Simulation summary

* Sr₂ZnN₂ in I4/mmm, (100) biaxial strain, ε∥ = +2%, ε⊥ = 0: DFT-PBEsol electron band mass 0.30 m₀
* Pb₂ZrSnO₆ in I4/m, under 4 GPa: DFT-PBEsol electron band mass 0.30 m₀
* ordered Ba₀.₅Ca₀.₅TiO₃ in Amm2: DFT-r2SCAN electron band mass 0.72 m₀
* CsKTeCl₆ in F4̄3m, +4.5% biaxial strain parallel to (111): vdW-DF-C09 electron band mass 0.56 m₀
* GaAl₂N₃ in P3m1: DFT (LDA) electron band mass 0.26 m₀
* BaPbTi2O6 in Amm2: mBJ electron band mass 1.02 m₀
* LaHfNO₂ in Pmma, under 6 GPa: DFT-PBEsol electron band mass 0.50 m₀
* GeSi2 in P3m1, +2% uniaxial strain along [0001]: DFT (LDA) electron band mass 0.27 m₀
* calcium nitride fluoride in P3̄m1: DFT-PBE electron band mass 0.36 m₀
* SnWO₅ in Pm: DFT (LDA) electron band mass 0.49 m₀
* silicon dioxide in C2/c, +3% axial strain along [001] at fixed cross-section: DFT-PBE electron band mass 0.56 m₀; vs lab value: SiO2 (amorphous): electron mass 0.5 m_e (film, tunnelling effective mass, thermally grown thin oxide, Fowler-Nordheim tunnelling)
* ordered Mg₀.₃₇₅Zn₀.₆₂₅S in Pm: DFT-r2SCAN electron band mass 0.22 m₀
* ordered GeTe₀.₅Se₀.₅ in Pmc2₁: vdW-DF-C09 electron band mass 0.23 m₀
* Pb₃TiZr₂O₉ in Cmmm: DFT-r2SCAN (remark: doubtful) electron band mass 0.72 m₀
* Ga₂Al₂GeO₈ in C2/m, under uniaxial strain of -0.5% in the [010] direction: DFT-PBEsol electron band mass 0.34 m₀
* ordered Sn₀.₇₅Ge₀.₇₅Si₁.₅N₄ in P1, (010) biaxial strain, ε∥ = -2.25%, ε⊥ = 0: DFT-r2SCAN electron band mass 0.37 m₀